Crystal, Case, Functional, Shortest P-Si distance from the solute [Å], Shortest P-Ti distance from the solute [Å], Bader charge of the P solute [e], Voronoi volume of the P solute [Å³]
P on the Ti site at the (011) twin boundary in C54 TiSi2, "most stable site, one solute atom per 1.13 nm², with a the shortest axis and c the longest", r2SCAN, 2.29, 2.72, -0.99, 15.9